Relaxed structures from a DFT study of interstitial Li at the As core of the 30° Shockley partial in GaAs (F-43m)

They can include metastable forms and reference structures, such as a clean host or a free molecule. Learned potentials proposed many of the starting structures, and made any amorphous part.

The defect in the dipole's cell (As288Ga288Li, charge -1), relaxed in r2SCAN:
577
Lattice="21.4436 -19.6645 0.9696 20.3312 19.6645 -0.8532 0 0 16.0337" pbc="T T T"
As 12.499 9.435 -0.363
Ga 28.731 10.255 -0.289
As 17.201 6.127 -0.192
As 24.156 6.129 -0.151
Ga 19.524 6.944 -0.151
Ga 26.463 6.951 -0.205
As 19.495 9.398 -0.162
As 26.435 9.402 -0.209
Ga 14.841 10.228 -0.237
Ga 21.814 10.215 -0.156
As 14.858 12.684 -0.203
Ga 24.131 13.493 -0.151
As 21.915 2.853 -0.072
Ga 17.257 3.67 -0.118
Ga 24.22 3.676 -0.097
As 21.817 12.669 -0.12
Ga 17.192 13.493 -0.129
As 24.165 15.944 -0.074
Ga 15.112 0.387 0.035
Ga 22.026 0.4 0.046
As 17.251 15.946 -0.042
Ga 19.584 16.777 -0.013
As 12.839 -0.433 0.116
Ga 26.857 -2.856 0.237
Ga 12.935 -2.886 0.262
As 29.292 -6.933 0.403
Ga 10.704 -6.167 0.435
As 10.667 -3.74 0.431
As 31.641 -3.583 0.396
Ga 31.62 -6.063 0.495
As 8.396 -6.977 0.594
Ga 6.141 -2.877 0.725
Ga 33.998 -2.805 0.864
As 6.257 -0.42 0.913
Ga 3.994 0.41 0.944
As 41.205 -0.425 1.117
Ga 38.924 0.412 1.172
As 4.235 2.869 1.213
As 34.158 -0.364 1.282
Ga 6.602 3.649 1.296
As 6.631 6.122 1.383
Ga 34.489 3.749 1.507
As 34.528 6.19 1.535
Li 11.364 5.245 1.623
Ga 8.947 6.951 1.553
Ga 11.326 10.263 1.62
As 11.407 2.741 1.693
As 32.189 2.998 1.675
As 13.723 6.138 1.724
Ga 29.911 7.011 1.67
As 29.892 9.449 1.691
As 9.423 -0.559 1.778
Ga 13.761 3.623 1.805
Ga 27.68 3.686 1.85
As 27.625 6.142 1.79
Ga 16.075 6.963 1.808
As 16.004 9.413 1.787
As 22.966 9.393 1.845
Ga 18.337 10.22 1.84
Ga 25.277 10.214 1.805
As 25.27 12.661 1.839
As 18.432 2.853 1.908
As 25.383 2.859 1.91
Ga 20.745 3.669 1.919
As 20.683 6.123 1.862
Ga 22.996 6.942 1.854
As 18.346 12.674 1.877
Ga 20.67 13.493 1.895
As 23.22 -0.42 2.047
As 30.04 -0.406 1.954
Ga 25.519 0.406 2.009
As 20.72 15.948 1.98
Ga 23.044 16.78 1.957
As 16.246 -0.417 2.085
Ga 11.617 0.262 2.131
Ga 18.549 0.399 2.055
As 18.729 -16.789 2.213
Ga 21.044 -15.961 2.184
As 21.043 -3.686 2.188
Ga 16.383 -2.87 2.204
Ga 23.353 -2.871 2.191
As 21.108 -13.505 2.257
Ga 16.5 -12.667 2.312
Ga 23.428 -12.686 2.271
As 16.503 -10.218 2.331
As 23.45 -10.229 2.294
Ga 18.811 -9.405 2.291
Ga 25.772 -9.416 2.339
As 18.789 -6.954 2.27
As 25.767 -6.959 2.309
Ga 14.143 -6.138 2.338
Ga 21.099 -6.139 2.257
As 14.088 -3.688 2.281
As 28.05 -3.677 2.284
Ga 30.369 -2.818 2.321
Ga 11.867 -9.397 2.446
Ga 28.089 -6.133 2.38
Ga 32.166 0.658 2.377
As 30.447 -10.245 2.487
As 11.838 -6.949 2.453
As 32.792 -6.928 2.537
Ga 9.525 -2.859 2.453
Ga 7.242 -6.178 2.622
As 7.256 -3.746 2.691
Ga 35.136 -6.145 2.76
As 35.189 -3.689 2.846
Ga 37.547 -2.889 2.942
As 2.864 -0.418 2.962
Ga 0.574 0.414 3.032
Ga 7.557 0.365 2.953
As 37.781 -0.437 3.155
Ga 35.501 0.366 3.249
As 7.766 2.821 3.328
As 35.616 2.854 3.46
As 10.138 6.08 3.643
Ga 33.377 7.005 3.552
Ga 10.132 3.534 3.652
Ga 31.084 3.854 3.689
As 31.05 6.269 3.677
Ga 12.507 6.957 3.735
As 12.496 9.422 3.654
Ga 28.74 10.234 3.72
As 28.842 2.866 3.841
As 17.197 6.121 3.837
Ga 26.467 6.955 3.801
As 19.494 9.395 3.847
As 26.435 9.404 3.799
Ga 14.834 10.228 3.784
As 14.849 12.689 3.809
As 14.933 2.839 3.858
As 21.917 2.853 3.933
Ga 17.255 3.663 3.894
Ga 24.22 3.673 3.908
As 24.162 6.127 3.855
Ga 19.521 6.941 3.861
Ga 21.813 10.214 3.853
As 21.819 12.668 3.889
Ga 17.185 13.493 3.885
Ga 24.135 13.491 3.861
As 24.174 15.946 3.942
Ga 22.052 0.401 4.036
Ga 28.912 0.385 3.978
As 17.237 15.947 3.978
Ga 19.57 16.777 3.998
As 19.757 -0.419 4.051
As 26.629 -0.42 4.055
Ga 15.06 0.384 4.086
As 22.191 -16.786 4.179
Ga 17.579 -15.965 4.234
Ga 24.525 -15.964 4.191
As 17.57 -3.69 4.203
As 24.532 -3.693 4.218
Ga 19.87 -2.871 4.178
As 12.752 -0.445 4.21
As 17.642 -13.507 4.298
As 24.587 -13.504 4.277
Ga 19.952 -12.686 4.268
Ga 26.917 -12.69 4.346
As 19.968 -10.23 4.291
Ga 15.346 -9.405 4.343
Ga 22.283 -9.413 4.294
As 15.322 -6.959 4.324
As 22.267 -6.958 4.27
Ga 17.625 -6.141 4.271
Ga 24.586 -6.147 4.297
Ga 12.928 -2.894 4.3
Ga 26.847 -2.864 4.253
As 13.043 -10.222 4.417
As 26.948 -10.227 4.359
As 29.296 -6.93 4.412
As 31.656 -3.581 4.4
Ga 29.276 -9.403 4.466
Ga 10.677 -6.129 4.478
Ga 31.626 -6.062 4.503
As 10.627 -3.668 4.493
As 8.389 -6.989 4.607
Ga 6.163 -2.905 4.739
Ga 34.036 -2.843 4.856
As 6.344 -0.442 4.923
Ga 32.249 0.655 4.859
Ga 4.053 0.412 4.974
As 41.163 -0.422 5.129
Ga 38.873 0.413 5.203
As 4.24 2.874 5.225
As 34.368 -0.43 5.277
Ga 6.591 3.678 5.311
As 6.632 6.141 5.395
Ga 34.509 3.755 5.48
As 34.535 6.194 5.532
As 32.226 2.978 5.637
Ga 8.954 6.949 5.621
Ga 11.328 10.264 5.636
As 11.38 2.767 5.731
As 13.682 6.105 5.747
Ga 29.905 7.01 5.71
As 29.892 9.444 5.714
Ga 13.714 3.634 5.82
Ga 27.671 3.687 5.828
As 27.619 6.142 5.799
Ga 16.012 6.938 5.821
As 16 9.396 5.795
Ga 18.329 10.21 5.849
Ga 25.275 10.204 5.817
As 30.239 -0.348 5.949
As 18.442 2.854 5.916
As 25.376 2.857 5.918
Ga 20.752 3.67 5.927
As 20.686 6.123 5.871
Ga 22.999 6.939 5.859
As 22.965 9.39 5.853
As 18.344 12.665 5.883
As 25.262 12.651 5.854
Ga 20.666 13.488 5.902
Ga 18.599 0.402 6.039
Ga 25.483 0.404 6.043
As 20.714 15.943 5.983
Ga 23.033 16.778 5.965
As 16.315 -0.428 6.057
As 23.196 -0.424 6.066
As 18.718 -16.787 6.224
Ga 21.038 -15.961 6.194
As 21.041 -3.689 6.196
Ga 16.412 -2.882 6.203
Ga 23.35 -2.874 6.201
As 21.104 -13.503 6.266
Ga 16.505 -12.666 6.315
Ga 23.425 -12.683 6.28
As 16.506 -10.219 6.337
As 23.45 -10.225 6.303
Ga 18.813 -9.406 6.298
As 18.79 -6.955 6.277
As 25.774 -6.95 6.318
Ga 14.164 -6.167 6.338
Ga 21.099 -6.141 6.266
As 14.125 -3.719 6.275
As 28.073 -3.657 6.29
Ga 30.397 -2.78 6.319
Ga 11.609 0.348 6.268
Ga 11.881 -9.444 6.434
Ga 25.775 -9.41 6.353
As 11.869 -7.009 6.422
Ga 28.1 -6.118 6.388
As 30.449 -10.247 6.498
As 32.788 -6.927 6.549
Ga 7.237 -6.207 6.639
Ga 9.532 -3.009 6.618
As 7.229 -3.772 6.729
Ga 35.129 -6.143 6.78
As 35.172 -3.686 6.88
As 2.846 -0.419 6.946
Ga 37.524 -2.876 6.959
Ga 0.566 0.417 7.012
Ga 7.339 0.405 7.019
As 37.696 -0.416 7.198
As 9.518 -0.628 7.294
Ga 35.404 0.448 7.332
As 7.751 2.837 7.33
As 35.596 2.906 7.48
As 10.157 6.07 7.621
Ga 33.378 6.982 7.559
Ga 10.14 3.579 7.652
Ga 31.084 3.73 7.676
As 31.071 6.18 7.677
Ga 12.486 6.934 7.716
As 12.494 9.408 7.661
Ga 28.73 10.23 7.733
As 28.811 2.886 7.84
As 17.199 6.13 7.836
Ga 26.462 6.942 7.812
As 26.431 9.391 7.81
Ga 14.829 10.218 7.788
As 14.853 12.677 7.814
Ga 28.995 0.443 7.913
As 14.948 2.844 7.852
As 21.919 2.852 7.944
Ga 17.26 3.676 7.898
Ga 24.221 3.674 7.918
As 24.156 6.125 7.865
Ga 19.52 6.943 7.867
As 19.492 9.396 7.856
Ga 21.81 10.211 7.862
As 21.809 12.664 7.9
Ga 17.186 13.488 7.888
Ga 24.123 13.483 7.874
As 26.695 -0.408 8.033
As 17.242 15.942 7.974
As 24.142 15.934 7.953
Ga 19.572 16.776 8.002
As 12.966 -0.469 8.149
As 19.749 -0.419 8.069
Ga 15.21 0.399 8.059
Ga 22.04 0.399 8.056
As 22.188 -16.785 8.186
Ga 17.577 -15.958 8.248
Ga 24.521 -15.962 8.204
As 17.575 -3.694 8.215
As 24.539 -3.685 8.225
Ga 19.873 -2.872 8.188
As 17.638 -13.5 8.309
As 24.584 -13.503 8.284
Ga 19.95 -12.683 8.278
As 19.968 -10.227 8.301
Ga 22.283 -9.41 8.303
As 15.325 -6.972 8.337
As 22.27 -6.954 8.279
Ga 17.626 -6.146 8.281
Ga 24.589 -6.141 8.305
Ga 12.988 -2.932 8.293
Ga 26.856 -2.856 8.253
Ga 26.916 -12.697 8.367
As 13.04 -10.241 8.429
As 26.949 -10.231 8.372
Ga 15.344 -9.42 8.353
As 29.291 -6.932 8.422
As 31.64 -3.581 8.412
Ga 29.277 -9.404 8.478
Ga 10.738 -6.307 8.472
Ga 31.62 -6.061 8.514
As 10.757 -3.902 8.486
As 8.397 -7.004 8.619
Ga 6.113 -2.899 8.76
Ga 33.997 -2.803 8.88
As 6.154 -0.433 8.96
Ga 3.911 0.426 9.007
As 41.186 -0.425 9.119
Ga 38.91 0.414 9.178
As 4.22 2.875 9.242
As 34.158 -0.362 9.297
Ga 6.589 3.656 9.336
As 6.637 6.125 9.411
Ga 34.488 3.749 9.525
As 34.527 6.19 9.554
Ga 8.976 6.926 9.584
Ga 11.323 10.259 9.635
As 11.428 2.79 9.71
As 32.188 2.997 9.693
As 13.691 6.124 9.738
Ga 29.91 6.998 9.689
As 29.896 9.433 9.711
Ga 13.74 3.661 9.818
As 27.623 6.135 9.808
Ga 16.018 6.946 9.823
As 16.002 9.402 9.803
Ga 25.278 10.21 9.823
As 9.584 -0.64 9.852
As 18.441 2.857 9.923
As 25.382 2.857 9.928
Ga 20.75 3.674 9.934
Ga 27.679 3.681 9.868
As 20.687 6.126 9.878
Ga 22.998 6.942 9.87
As 22.967 9.393 9.862
Ga 18.329 10.215 9.857
As 18.338 12.67 9.894
As 25.272 12.657 9.858
Ga 20.66 13.488 9.914
As 30.039 -0.405 9.972
Ga 25.518 0.404 10.027
As 20.699 15.941 9.997
Ga 23.015 16.774 9.981
As 16.327 -0.424 10.093
As 23.22 -0.42 10.067
Ga 11.781 0.365 10.102
Ga 18.605 0.406 10.067
As 18.722 -16.788 10.23
Ga 21.037 -15.958 10.202
As 21.045 -3.686 10.207
Ga 16.423 -2.879 10.217
Ga 23.354 -2.871 10.209
As 21.103 -13.502 10.274
Ga 16.499 -12.67 10.33
Ga 23.423 -12.684 10.29
As 23.447 -10.227 10.312
Ga 18.811 -9.407 10.309
As 18.791 -6.955 10.289
As 25.765 -6.958 10.329
Ga 21.1 -6.139 10.275
As 14.14 -3.722 10.298
As 28.048 -3.676 10.302
Ga 30.368 -2.817 10.338
As 16.503 -10.221 10.351
Ga 25.771 -9.416 10.363
Ga 14.171 -6.172 10.351
Ga 28.087 -6.131 10.397
Ga 9.585 -3.036 10.448
Ga 32.166 0.658 10.395
As 30.447 -10.259 10.505
Ga 11.891 -9.469 10.463
As 11.889 -7.044 10.47
As 32.79 -6.93 10.553
Ga 7.246 -6.186 10.644
As 7.259 -3.748 10.713
Ga 35.133 -6.146 10.776
As 35.185 -3.69 10.862
Ga 7.49 0.34 10.923
Ga 37.542 -2.888 10.959
As 2.778 -0.426 10.986
Ga 0.512 0.419 11.048
As 37.779 -0.436 11.171
Ga 35.5 0.368 11.266
As 7.807 2.788 11.323
As 35.613 2.856 11.48
Ga 10.177 3.561 11.647
As 10.17 6.059 11.607
Ga 33.381 6.996 11.581
Ga 31.084 3.852 11.708
As 31.051 6.266 11.698
Ga 12.491 6.937 11.708
As 12.496 9.411 11.663
Ga 28.74 10.232 11.735
As 17.2 6.129 11.839
Ga 26.467 6.953 11.818
As 26.436 9.401 11.816
Ga 14.829 10.226 11.792
As 14.846 12.687 11.824
As 14.944 2.85 11.858
As 28.841 2.865 11.86
Ga 17.258 3.674 11.906
Ga 24.219 3.674 11.926
As 24.162 6.127 11.872
Ga 19.52 6.944 11.874
As 19.495 9.397 11.862
Ga 21.813 10.214 11.87
As 21.816 12.667 11.904
Ga 17.181 13.492 11.902
Ga 24.131 13.49 11.877
As 24.167 15.94 11.949
Ga 28.911 0.385 11.998
As 21.918 2.854 11.951
As 17.231 15.946 11.995
Ga 19.562 16.776 12.019
As 19.764 -0.416 12.084
As 26.626 -0.419 12.075
Ga 15.134 0.397 12.061
Ga 22.057 0.402 12.062
As 22.177 -16.785 12.199
Ga 24.513 -15.96 12.22
As 17.578 -3.689 12.231
As 24.53 -3.691 12.239
Ga 19.876 -2.869 12.2
As 12.866 -0.443 12.152
Ga 17.575 -15.963 12.253
As 17.638 -13.505 12.319
As 24.58 -13.502 12.295
Ga 19.949 -12.684 12.288
As 19.965 -10.228 12.312
Ga 22.28 -9.411 12.312
As 22.265 -6.956 12.29
Ga 17.629 -6.141 12.294
Ga 24.583 -6.144 12.316
Ga 12.957 -2.901 12.281
Ga 26.845 -2.863 12.271
Ga 26.917 -12.703 12.37
As 26.949 -10.235 12.38
Ga 15.349 -9.409 12.367
As 15.328 -6.963 12.355
As 29.294 -6.931 12.427
As 31.655 -3.58 12.417
As 13.049 -10.236 12.458
Ga 29.277 -9.404 12.476
Ga 10.718 -6.209 12.461
Ga 31.624 -6.061 12.517
As 10.698 -3.781 12.467
As 8.402 -6.994 12.622
Ga 6.143 -2.875 12.753
Ga 34.036 -2.842 12.874
As 6.26 -0.424 12.921
Ga 32.251 0.653 12.879
Ga 3.993 0.405 12.966
As 41.143 -0.424 13.158
Ga 38.859 0.413 13.227
As 4.236 2.862 13.237
As 34.372 -0.43 13.296
Ga 6.612 3.613 13.324
As 6.638 6.098 13.408
Ga 34.509 3.755 13.504
Ga 8.955 6.941 13.528
As 34.535 6.194 13.563
Ga 11.326 10.265 13.633
As 9.435 -0.582 13.702
As 11.425 2.771 13.713
As 32.226 2.978 13.657
As 13.698 6.12 13.73
Ga 29.905 7.016 13.729
As 29.893 9.45 13.733
Ga 13.726 3.653 13.823
Ga 27.671 3.69 13.846
As 27.62 6.144 13.817
Ga 16.022 6.949 13.823
As 16.006 9.404 13.805
Ga 25.279 10.215 13.831
As 18.44 2.857 13.931
As 25.376 2.859 13.937
Ga 20.749 3.672 13.944
As 20.687 6.126 13.885
Ga 23 6.943 13.876
As 22.968 9.394 13.869
Ga 18.334 10.215 13.863
As 18.346 12.669 13.898
As 25.274 12.662 13.864
Ga 20.668 13.49 13.918
As 30.24 -0.349 13.967
As 20.717 15.943 13.998
Ga 23.037 16.778 13.977
As 16.296 -0.419 14.086
As 23.193 -0.422 14.093
Ga 11.606 0.314 14.128
Ga 18.585 0.404 14.068
Ga 25.481 0.405 14.065
As 18.713 -16.788 14.243
Ga 21.032 -15.959 14.215
As 21.038 -3.686 14.221
Ga 16.401 -2.873 14.222
Ga 23.347 -2.872 14.222
As 21.101 -13.502 14.285
Ga 16.504 -12.664 14.338
Ga 23.422 -12.681 14.299
As 23.449 -10.224 14.32
Ga 18.811 -9.403 14.321
As 18.787 -6.952 14.303
As 25.774 -6.95 14.335
Ga 21.096 -6.139 14.287
As 14.112 -3.698 14.297
As 28.073 -3.657 14.307
Ga 30.397 -2.781 14.336
As 16.504 -10.216 14.364
Ga 25.775 -9.41 14.367
Ga 14.156 -6.147 14.358
Ga 28.1 -6.118 14.402
As 30.447 -10.252 14.509
Ga 11.879 -9.428 14.469
As 11.865 -6.993 14.463
Ga 9.542 -2.869 14.47
As 32.787 -6.926 14.563
Ga 7.246 -6.17 14.646
As 7.259 -3.737 14.719
Ga 35.13 -6.143 14.795
As 35.172 -3.686 14.898
Ga 37.525 -2.877 14.98
As 2.836 -0.422 14.962
Ga 7.596 0.305 15.001
Ga 0.564 0.416 15.036
As 37.699 -0.418 15.227
Ga 35.407 0.445 15.355
As 7.782 2.784 15.352
As 35.598 2.902 15.5
Ga 10.133 3.548 15.604
As 10.151 6.09 15.592
Ga 33.373 6.999 15.586
Ga 31.085 3.735 15.693
As 31.071 6.186 15.695
Ga 12.518 6.977 15.677
Ga 28.997 0.444 15.93
As 14.944 2.843 15.856
As 28.813 2.889 15.857
As 19.727 -0.416 16.099
As 26.698 -0.408 16.05
As 22.192 -16.786 16.2
Ga 24.528 -15.964 16.215
As 17.557 -3.684 16.241
As 24.54 -3.685 16.243
Ga 19.86 -2.869 16.211
Ga 17.578 -15.959 16.268
As 17.64 -13.502 16.329
As 24.586 -13.505 16.298
Ga 19.951 -12.683 16.297
As 19.969 -10.227 16.319
Ga 22.284 -9.41 16.32
As 22.271 -6.954 16.297
Ga 17.615 -6.137 16.304
Ga 24.59 -6.14 16.321
Ga 26.921 -12.704 16.366
As 26.949 -10.237 16.382
Ga 15.337 -9.403 16.375
As 15.31 -6.953 16.363
As 13.031 -10.218 16.465
Ga 29.274 -9.406 16.485
